At the r2SCAN + Kubo-Greenwood on PBEsol geometries level, randomly placed P atoms on Si sites in WSi2 (I4/mmm) (5.8 per 100 lattice sites, or 9% of the Si sites, atoms at rest, averaged over directions) (remark: not checked against measurements; over 15% unsure, as the sampled cells differ; the extrapolation to zero broadening is over 20% unsure; the host has few or slow carriers, so it may be off severalfold) shows a residual (zero-temperature) resistivity of 29.0 uOhm cm and a residual electrical resistivity normalized by defect concentration of 5.0 μΩ cm per % of sites.

At the PBEsol ΔSCF on r2SCAN+rVV10 geometries level, a surface N atom (bonded to 2 Si, and to Si of the adsorbate; 1.3 Å below the adsorbate-free surface's top heavy atom) beside the adsorbed product of the step N-H* + N-SiH(NMe2)2* → (N)2SiH(NMe2)* + HNMe2 (earlier: SiH(NMe2)3 binds at N-H and loses NMe2 as HNMe2) on β-Si₃N₄(0001) surface with 6.0 NH₂ and 6.0 NH groups per nm² (surface coverage 0.67 nm⁻²) (remark: its lab check passed, but had no case like this; the product may have lower forms) shows an EB(N 1s) (adsorbate-free surface E_vac = 0, calibrated to one experimental line) of 400.91 eV and a N 1s binding energy shift relative to the substrate peak of 0.36 eV.

At the ωB97M-V//ωB97X-D3(BJ) level, gaseous GaMe3(AsH3) (name: (arsine)trimethylgallium) (remark: the ion is at best metastable) shows a H(1s) character of the attached electron's orbital at the anion's equilibrium geometry of 40 %, an As(4p) character of the attached electron's orbital at the anion's equilibrium geometry of 25 %, a Ga(4p) character of the attached electron's orbital at the anion's equilibrium geometry of 12 %, a C(2p) character of the attached electron's orbital at the anion's equilibrium geometry of 5 %, a contribution from outside the free atoms' occupied shells to the extra electron's orbital in the optimised anion of 11 % and an RMS radius of the excess-electron orbital in the relaxed anion of 2.5 angstrom.

At the PBEsol on HSE06 geometries level, a gallium–nitrogen divacancy in GaN (charge +1, spin 1/2, about C1 symmetry, nucleus: Ga with 4 N at 1.92 to 1.95 Å, 1.92 Å from the atom with the most spin) (remark: the isotropic part lacks core polarization) shows a ⁶⁹Ga isotropic hyperfine coupling of -82.6 MHz and an axial hyperfine coupling constant b of ⁶⁹Ga (with A∥ = a + 2b) of 0.93 MHz.

At the scalar-relativistic MP2 level, the helium–lanthanum neutral-atom pair in isolation (lowest electronic state found, head-on collision, vs. center-of-mass energy) (remark: not checked against measurements) shows a distance of closest approach at 1 eV of 1.967 angstrom, a distance of closest approach at 3 eV of 1.645 angstrom, a distance of closest approach at 10 eV of 1.311 angstrom, a distance of closest approach at 30 eV of 1.000 angstrom, a distance of closest approach at 100 eV of 0.710 angstrom and a distance of closest approach at 300 eV of 0.487 angstrom.

According to HSE06 ΔSCF on r2SCAN+rVV10 geometries, a C atom (bonded to 3 H and N; one of 3 alike) of intact adsorbed NMe3 on clean α-Al₂O₃(0001) (surface coverage 0.73 nm⁻²) (remark: not checked against measurements) has a core-level C 1s binding-energy shift (relative to C bonded to 3 H and N in gaseous NMe3) of 0.16 eV.

At the HSE06 + one-dimensional multiphonon theory level, an Ir atom occupying a Si lattice site in 4H-SiC (P6₃mc, hexagonal) (hexagonal Si site, spin moment 1 μB in charge state 0 and 2 μB in charge state -1) (remark: from an extrapolated curve; such values missed their lab check badly, and real capture can be far faster) shows a direct MPE electron capture cross section at 300 K (initial charge 0) of 9.3e-17 cm², a direct MPE electron capture cross section at 150 K (initial charge 0) of 9.8e-17 cm², a direct MPE electron capture cross section at 450 K (initial charge 0) of 1.2e-16 cm², a direct multiphonon electron capture coefficient at 300 K for the defect in charge state 0 of 1.8e-09 cm³/s and an activation energy of the electron capture cross-section near 300 K, charge state 0 of 0.01 eV.

At the r2SCAN with semicore states level, a Ga atom (bonded to 4 O at 1.81 to 1.87 Å) in amorphous InGaZnO4 (cooled at 270 K/ps) (defect-free, quenched sample 1) (remark: such values missed their lab check; a learned potential made the glass) shows a C_Q (e²qQ/h) of ⁷¹Ga of -9.3 MHz.